First-principles data

cryolithionite (Na3Li3Al2F12) / r2SCAN+rVV10 / density: 2.88 g/cm3 / energy relative to the most stable decomposition products: 0 meV atom⁻¹ / cohesive energy per atom: 4.80 eV atom⁻¹ [measured: density 2.77 g/cm³ (cryolithionite, 298 K, specific gravity)]
K2Tl8Se5 (No. 97) / a learned potential, harmonic, on a structure that the potential relaxed and DFT didn't / lowest Γ-point optical phonon frequency from a machine-learned potential (negative if imaginary): 18 cm^-1 / highest zone-centre mode wavenumber from an ML force field neglecting LO/TO splitting: 162 cm^-1 / lowest phonon frequency at cell-doubling wavevectors from a machine-learning potential (negative if imaginary): -12 cm^-1 / largest imaginary phonon frequency from a machine-learning potential (given as negative, 0 if none): -12 cm^-1 / highest phonon frequency from a machine-learned interatomic potential: 175 cm^-1